aqueous cleavage of the Si-O bond of Si(OH)3-OC(O)CH3 (a cluster model of deposited SiO2) by F⁻, associative pathway, 3 additional explicit waters, etchant concentration 1 mol/L / ωB97M-V/C-PCM//B3LYP-D4 (remark: this method missed its lab check) / G_rel of the reactant complex (RC) at 25 °C, with the infinitely separated reactants set to zero: -0.7 kJ mol⁻¹ / Gibbs free energy change at 25 °C from the separated reactants to transition state 1 (Si-F bond-forming step): 23.5 kJ mol⁻¹ / Gibbs free energy of the intermediate (adduct) relative to the separated reactants at 25 °C: -13.2 kJ mol⁻¹ / G_rel(TS2) at 25 °C (Si–O bond rupture, isolated reactants = 0): -9.0 kJ mol⁻¹ / product-complex free energy at 25 °C, referenced to the free reactants: -29.1 kJ mol⁻¹
the aqueous cleavage of the Si-N bond of Si(OPO(OH)2)(OH)2-NHSiH3 (a cluster model of nitride in phosphoric acid) by HF with H3PO4, 3 further explicit waters, etchant at 1 mol/L, its parts already together, associative path / r2SCAN-D4/SMD//B3LYP-D4 (remark: this method missed its lab check) / G_rel of the reactant complex (RC) at 25 °C, with the infinitely separated reactants set to zero: -13.9 kJ mol⁻¹ / Gibbs free energy change at 25 °C from the separated reactants to transition state 1 (Si-O bond-forming step): 12.6 kJ mol⁻¹ / ΔG for forming the first intermediate, an adduct, from the separate reactants at 25 °C: -20.6 kJ mol⁻¹ / G_rel of the second TS (H transfer and Si–F bond formation, 25 °C, zero at the isolated reactants): 4.6 kJ mol⁻¹ / relative free energy at 25 °C of the adduct formed as the second intermediate, with the sum of the isolated reactants set to zero: -54.7 kJ mol⁻¹ / ΔG(TS3, Si–O cleavage) vs. separated reactants at 25 °C: -4.6 kJ mol⁻¹
aqueous Si-Si cleavage reaction between HF and the SiF3-Si(OH)3 cluster model of silicon, associative pathway, 3 additional explicit waters, etchant concentration 1 mol/L / PBE0-D3(BJ)/SMD//B3LYP-D4 (remark: this method missed its lab check) / G_rel of the reactant complex (RC) at 25 °C, with the infinitely separated reactants set to zero: 16.2 kJ mol⁻¹ / Gibbs energy of the first transition state relative to the separated reactants (Si-F forms, Si-O forms and H transfer, 25 °C): 54.6 kJ/mol / ΔG for forming the first intermediate, an adduct, from the separate reactants at 25 °C: 26.3 kJ mol⁻¹ / G_TS2 − ΣG(isolated reactants) at 25 °C (cleavage of the Si–Si bond and transfer of H): 99.7 kJ mol⁻¹ / ΔG(IM2) relative to isolated reactants (bond cleaved, new group on central atom, T = 25 °C): 78.5 kJ mol⁻¹ / product-complex free energy at 25 °C, referenced to the free reactants: -106.6 kJ mol⁻¹
ethylenediamine-assisted reaction GeH2(SiH3)-SiH3 + H2O (aq, Ge-Si cleavage, SiGe cluster model), microsolvated by 3 additional H2O, c(etchant) = 1 mol/L, direct path without an adduct / r2SCAN-D4/SMD//B3LYP-D4 (remark: this method missed its lab check) / G_rel of the reactant complex (RC) at 25 °C, with the infinitely separated reactants set to zero: 26.0 kJ mol⁻¹
hydrolysis of the Zr–O bond in the ZrO2 cluster model Zr(OH)3-OZr(OH)3 by H2O in aqueous solution, extra explicit H2O: 6, medium: pure water, reaction: hydrolysis / ωB97M-V/SMD//B3LYP-D4 (remark: this method missed its lab check; includes the metal's uptake of water; the metal may hold too few waters; forms with a further bridge, which can be much lower, were left out) / G_rel of the reactant complex (RC) at 25 °C, with the infinitely separated reactants set to zero: -101.1 kJ mol⁻¹ / Gibbs energy of activation Δ‡G from separated reactants (zirconium–oxygen bond cleavage, T = 25 °C): -54.9 kJ mol⁻¹ / product-complex free energy at 25 °C, referenced to the free reactants: -73.6 kJ mol⁻¹
rupture of the Si–N linkage of Si(CH3)(NH2)2-NHSiH3 (a molecular model of SiCN) on attack by HF together with HCl in water, associative mechanism, 3 additional explicit waters, preformed etchant complex at 1 mol/L / LC-ωPBE-D3(BJ)/SMD//B3LYP-D4 (remark: this method missed its lab check) / G_rel of the reactant complex (RC) at 25 °C, with the infinitely separated reactants set to zero: -42.3 kJ mol⁻¹ / Gibbs free energy change at 25 °C from the separated reactants to transition state 1 (Si-F bond-forming step): -28.0 kJ mol⁻¹ / ΔG for forming the first intermediate, an adduct, from the separate reactants at 25 °C: -104.5 kJ mol⁻¹ / relative free energy at 25 °C of the adduct formed as the second intermediate, with the sum of the isolated reactants set to zero: -49.9 kJ mol⁻¹ / Gibbs free energy change for forming the third intermediate (adduct) from the isolated reactants at 25 °C: -86.8 kJ mol⁻¹ / product-complex free energy at 25 °C, referenced to the free reactants: -137.0 kJ mol⁻¹
B–O bond scission by H3PO4(aq) in the B(OH)F-OSi(OH)3 cluster model of borosilicate glass, associative pathway, 3 additional explicit waters, etchant concentration 1 mol/L / LC-ωPBE-D3(BJ)/SMD//B3LYP-D4 (remark: this method missed its lab check) / G_rel of the reactant complex (RC) at 25 °C, with the infinitely separated reactants set to zero: 12.8 kJ mol⁻¹ / relative free energy at 25 °C of the adduct formed as the second intermediate, with the sum of the isolated reactants set to zero: 20.2 kJ mol⁻¹
aqueous cleavage of the Si-O bond of Si(CH3)(OH)2-OSiH3 (a cluster model of a low-k organosilicate) by acetic acid, associative pathway, 3 additional explicit waters, etchant concentration 1 mol/L / LC-ωPBE-D3(BJ)/SMD//B3LYP-D4 (remark: this method missed its lab check) / G_rel of the reactant complex (RC) at 25 °C, with the infinitely separated reactants set to zero: 13.5 kJ mol⁻¹ / activation free energy ΔG‡ from the isolated reactants to TS1 at 25 °C (H transfer with formation of the Si-O bond): 79.3 kJ mol⁻¹ / Gibbs free energy of the intermediate (adduct) relative to the separated reactants at 25 °C: 79.5 kJ mol⁻¹ / G_rel(TS2) at 25 °C (Si–O bond rupture, isolated reactants = 0): 86.0 kJ mol⁻¹ / product-complex free energy at 25 °C, referenced to the free reactants: 47.3 kJ mol⁻¹
aqueous cleavage of the Si-Si bond of SiH2-SiH2 in the ring SiH2(SiH2)4 (a cluster model of amorphous silicon) by water, in neat water with 3 additional explicit waters, direct route without adduct formation / LC-ωPBE-D3(BJ)/SMD//B3LYP-D4 (remark: this method missed its lab check) / G_rel of the reactant complex (RC) at 25 °C, with the infinitely separated reactants set to zero: 20.3 kJ mol⁻¹ / free energy of the first TS referenced to the isolated reactants, Si-O forming, Si-Si breaking, 2 H transferred, T = 25 °C: 125.3 kJ mol⁻¹ / G_rel of the intermediate after bond scission and attachment of a new group to the center (25 °C, reference: separated reactants): 115.5 kJ mol⁻¹ / ΔG(separated reactants → TS2) at 25 °C with 2 H transfers in TS2: 110.5 kJ mol⁻¹ / product-complex free energy at 25 °C, referenced to the free reactants: -42.9 kJ mol⁻¹
the aqueous cleavage of the Si-N bond of Si(NH2)3-N(SiH3)2 (a cluster model of silicon nitride) by H3PO4 with H3O⁺, 3 further explicit waters, etchant at 1 mol/L, its parts already together, associative path / ωB97M-V/SMD//B3LYP-D4 (remark: this method missed its lab check) / G_rel of the reactant complex (RC) at 25 °C, with the infinitely separated reactants set to zero: -23.6 kJ mol⁻¹ / Gibbs free energy change at 25 °C from the separated reactants to transition state 1 (Si-O bond-forming step): -10.0 kJ mol⁻¹ / relative free energy at 25 °C of the adduct formed as the second intermediate, with the sum of the isolated reactants set to zero: -67.8 kJ mol⁻¹ / relative Gibbs energy of the third transition state (Si-O bond formation, 25 °C, separated reactants = 0): -61.9 kJ mol⁻¹
the aqueous cleavage of the Si-O bond of Si(OH)2F-OSiH3 (a cluster model of SiO2) by water, 4 further explicit waters, in pure water, associative path / ωB97M-V/C-PCM//B3LYP-D4 (remark: this method missed its lab check) / G_rel of the reactant complex (RC) at 25 °C, with the infinitely separated reactants set to zero: 10.6 kJ mol⁻¹ / Gibbs free energy change at 25 °C from the separated reactants to transition state 1 (Si-O bond-forming step): 45.7 kJ mol⁻¹ / ΔG for forming the first intermediate, an adduct, from the separate reactants at 25 °C: 37.2 kJ mol⁻¹ / relative free energy at 25 °C of the adduct formed as the second intermediate, with the sum of the isolated reactants set to zero: 58.1 kJ mol⁻¹ / ΔG(TS3, H transfer) vs. separated reactants at 25 °C: 63.0 kJ mol⁻¹ / Gibbs free energy change for forming the third intermediate (adduct) from the isolated reactants at 25 °C: 55.7 kJ mol⁻¹
Si(GeH3)2(OH)-GeH3 + HF2⁻ + NH4⁺ reaction (aqueous, Si-Ge cleavage, SiGe cluster model), associative mechanism, 3 additional explicit waters, preformed etchant complex at 1 mol/L / PBE0-D3(BJ)/SMD//B3LYP-D4 (remark: this method missed its lab check) / G_rel of the reactant complex (RC) at 25 °C, with the infinitely separated reactants set to zero: 12.1 kJ mol⁻¹ / Gibbs free energy change at 25 °C from the separated reactants to transition state 1 (Si-F bond-forming step): 62.6 kJ mol⁻¹ / ΔG for forming the first intermediate, an adduct, from the separate reactants at 25 °C: 44.8 kJ mol⁻¹ / ΔG(IM2) relative to isolated reactants (bond cleaved, new group on central atom, T = 25 °C): 50.5 kJ mol⁻¹ / Gibbs energy ΔG of transition state 3 (involving 2 hydrogen transfers) at 25 °C referenced to the reactants at infinite separation: 51.8 kJ mol⁻¹ / product-complex free energy at 25 °C, referenced to the free reactants: -51.5 kJ mol⁻¹